Within DFT-r2SCAN, a (111)-oriented Sc2InAl surface (#225) is found to have a surface formation energy of 1.3 J/m2.
Within HSE06+D3, MgHgSn2P4 (#82) is found to have a calculated smallest direct gap of 1.55 eV, a ρ of 5.05 g/cc and a decomposition energy (negative if stable) of 53 meV/atom.
a (10-1)-oriented NdSb3Te6 surface (#11) was studied in r2SCAN+rVV10, where its surface formation energy equals 0.2 J/m2.
PbLa2Te4 (C2/m) was studied in r2SCAN+rVV10, where its volume per atom equals 40 Å3/atom.
Mo4BeC2 (#63) was studied in DFT-r2SCAN, where its modulus of elasticity in shear equals 138 GPa and its Young modulus equals 354 GPa.
Cu2CdSiTe2S2 (C2) was studied in DFT-r2SCAN, where its aa component of the lattice thermal conductivity tensor at 300 K (BTE with r2SCAN force constants) equals 3.58 W/m-K, its b-axis lattice thermal conductivity at 300 K from the Boltzmann transport equation with r2SCAN equals 3.89 W/m-K, its c-axis κ_lat at 300 K from first-principles Boltzmann transport (r²SCAN) equals 3.85 W/m-K, its MFP below which phonons contribute 50% of κ_lat at 300 K (r²SCAN, BTE) equals 133.7 nm, its κL (avg., isotopically pure, 300 K, r2SCAN-BTE) equals 3.78 W/m-K and its r2SCAN BTE 4ph share of heat-carrying phonon scattering at T = 300 K equals 13.8 %.
Within r2SCAN+rVV10, Cs6SiS4 (P63mc) (remark: the magnetic order is undecided) is found to have a total magnetic moment per atom of 0.1 μB/atom.
Within r2SCAN+rVV10, Ag2HgI4 (#111) is found to have a ρ of 5.98 g/cc, a decomposition energy (negative if stable) of 9 meV/atom and an energy of cohesion of 2.13 eV/atom. Experimentally, Ag2HgI4 (tetragonal, I-4) has a density of 6.1 g/cm³.